DFT results

crystal, symmetry, case, lab value, method, remark, surface energy [J/m2]
cubic zinc telluride (ZnTe), No. 216, "(110)-oriented surface, film 6.4 angstroms in thickness", "surface energy = 0.56 J/m² ((110) face, fracture energy, fracture experiments)", LDA, -, 0.46
orthorhombic TiVO4, No. 65, "(100)-oriented surface, film 6.4 angstroms in thickness", -, LDA, -, 0.58
orthorhombic Cr3B4, No. 71, "(100)-oriented surface, film 7.3 angstroms in thickness", -, PBE, doubtful, 3.61
orthorhombic TiMoSi2, No. 44, "(100)-oriented surface, film 6.2 angstroms in thickness", -, LDA, doubtful: it includes the strain energy of another functional's geometry, 2.34
zincblende gallium nitride, -, "(110)-oriented surface, film 6.4 angstroms in thickness", -, PET-OMat-S (machine-learned potential), -, 1.71
Sc3InN4, R-3m, "(11-20) surface, 8.0 Å film", -, r2SCAN, doubtful: it includes the strain energy of another functional's geometry, 2.68
orthorhombic Ni2GaSb, No. 31, "(100)-oriented surface, film 3.7 angstroms in thickness", -, PET-OMat-S (machine-learned potential), -, 0.91
Sr2CuO4, I4/mmm, "(001) surface, 12.1 Å film", -, MACE-MPA-0 (machine-learned potential), -, 0.50
tetragonal iridium oxide (IrO2), No. 136, "(001)-oriented surface, film 9.5 angstroms in thickness", -, MACE-MPA-0 (machine-learned potential), -, 2.20
rhombohedral PbCdTe2, No. 166, "(11-20)-oriented surface, film 4.4 angstroms in thickness", -, optB86b-vdW, doubtful: it includes the strain energy of another functional's geometry, 0.31
rhombohedral GaAlNAs, No. 160, "(11-20)-oriented surface, film 3.6 angstroms in thickness", -, PBE+D3, doubtful: it includes the strain energy of another functional's geometry, 0.39
orthorhombic In2GaN2As, No. 44, "(010)-oriented surface, film 5.6 angstroms in thickness", -, r2SCAN, doubtful: it includes the strain energy of another functional's geometry, 1.05